Computed values

Cd3Hg2SeTe4 in No. 160, (11-20) facet, 9.1 Å thick layer
functional: hybrid DFT (HSE06)
ionization potential (IP): 5.66 eV

Cd2HgTe3 in No. 36
functional: PET-OMAD-S (machine-learned potential)
bulk modulus B_0: 40 GPa